rev-vdW-DF2 predicts that CH2CCHCCH on Mo(110) has a minimum bond length from adsorbed-species carbon to surface molybdenum of 2.06 Å, a minimum bond length from adsorbed-species hydrogen to surface molybdenum of 2.04 Å, a r_max(C–H), adsorbate-internal bonds of 1.16 Å and a maximum C-C bond length within the adsorbate of 1.47 Å.